[r2SCAN with HSE06 band edges] Al₇BN₈ [Cm], Nb(B) defect, ordered alloy (remark: less sure for a partly filled d or f shell; the host's gap may be too narrow): double donor level (2+/1+) above E_v = 2.60 eV, double donor level (2+/1+) below E_c = 2.49 eV, donor level (1+/0) above E_v = 3.23 eV, donor level (1+/0) below E_c = 1.86 eV
[HSE] Si_Se defect in a free-standing 1T-ZrSe₂ monolayer (remark: depends on the cell's size; one charge is never the lowest in HSE06 (negative U); such values missed their lab check): acceptor level (0/1-) above E_v = 1.09 eV, acceptor level (0/1-) below E_c = 0.11 eV, defect level ε(0/-1) with respect to the vacuum level = -5.09 eV
[HSE] monoclinic HfO₂, S(O)–W(Hf) pair, most stable configuration of each charge state (remark: its two charges lie on unlike sites or axes; not checked against measurements): double donor level (2+/1+) above E_v = 2.72 eV, pressure coefficient of ε(+2/+1) − E_V = 62 meV/GPa, pressure derivative of the (+2/+1) level depth below the conduction-band minimum = -62 meV/GPa
[HSE] rhombohedral BaTiO₃, Au(Ba) defect (remark: spin-orbit coupling matters here, and is left out; less sure for a partly filled d or f shell; the host's gap is unsure): transition level (1+/1-) above E_v = 2.05 eV, transition level (1+/1-) below E_c = 2.11 eV
[DD-r2SCAN] zircon-type HfSiO₄, La(Hf)–Y(Hf) pair, most stable configuration of each charge state (remark: not checked against measurements): acceptor level (0/1-) above E_v = 1.19 eV, pressure coefficient of ε(0/-1) − E_V = -8 meV/GPa, pressure derivative of the (0/-1) level depth below the conduction-band minimum = 32 meV/GPa
[DD-RSH-CAM + a hydrogenic model with r2SCAN's band mass] rock-salt PbSe [Fm-3m], interstitial Li (remark: a lower state may be missing; spin-orbit coupling matters here, and is left out; this method missed its lab check): donor level (1+/0) above E_v = 0.54 eV, donor level (1+/0) below E_c = 0.00 eV
[HSEsol] alpha-quartz SiO₂, Ga(Si)–Hᵢ pair, most stable configuration of each charge state (remark: the pair may not be bound; not checked against measurements): transition level (0/2-) above E_v = 6.55 eV, pressure coefficient of ε(0/-2) − E_V = 34 meV/GPa, pressure derivative of the (0/-2) level depth below the conduction-band minimum = 70 meV/GPa
[DD-RSH-CAM] ZrSiO₄ [I4₁/amd], Cᵢ defect (remark: a lower state may be missing; this method missed its lab check): double acceptor level (1-/2-) above E_v = 5.54 eV, double acceptor level (1-/2-) below E_c = 2.46 eV
[DD-RSH-CAM] α-SnO, Ptᵢ defect (remark: an unsure finite-size correction; a lower state may be missing; spin-orbit coupling matters here, and is left out; less sure for a partly filled d or f shell; a charge may not be stable; the host's gap may be too wide; this method missed its lab check): donor level (1+/0) above E_v = 0.02 eV, donor level (1+/0) below E_c = 0.54 eV
[HSE] C [Fd-3m], Al(C)–Si(C) pair, most stable configuration of each charge state (remark: the pair may not be bound): donor level (1+/0) above E_v = 2.71 eV, pressure coefficient of ε(+1/0) − E_V = 16 meV/GPa, pressure derivative of the (+1/0) level depth below the conduction-band minimum = -10 meV/GPa
[HISS] 4H-SiC [P6₃mc], N(C)–O(C) pair, C(h)–C(h) pair, M = 1 μB (q = +2), M = 0 μB (q = +1), metastable at q = +1 (remark: the pair isn't bound at some charges; this method missed its lab check): double donor level (2+/1+) above E_v = 2.20 eV, double donor level (2+/1+) below E_c = 1.48 eV
[r2SCAN+rVV10 with HSE06 band edges] sphalerite-type CdTe, Rh(Cd) defect (remark: spin-orbit coupling matters here, and is left out; less sure for a partly filled d or f shell; a charge may not be stable): double donor level (2+/1+) above E_v = 0.02 eV, double donor level (2+/1+) below E_c = 1.55 eV